{"compound": "NaErTi₂O₆", "space_group": "Pmc2₁", "method": "r²SCAN+rVV10", "ε_s": 49}
{"compound": "YAlO₃", "space_group": "Pnma", "method": "PBE0", "ε_s": 17, "measured": "static permittivity = 16 (300 K, at 10 GHz)"}